Simulation summary

[r²SCAN] Ni3Ge2 (Cmcm): mean net atomic charge of Ni from Bader analysis = -0.11 e, mean net atomic charge of Ge from Bader analysis = 0.16 e
[r²SCAN] MgPd9V2 (P4/mmm): V quadrupolar coupling constant CQ (absolute value) = 1.68 MHz, position of the highest-frequency peak in the vanadium NQR spectrum = 0.360 MHz
[r2SCAN+rVV10] Ag2Cl6Re (R-3): elastic tensor component C15 = 1.6 GPa
[r2SCAN+U] F3Ni (R-3): CBM effective mass = 3.00 m_e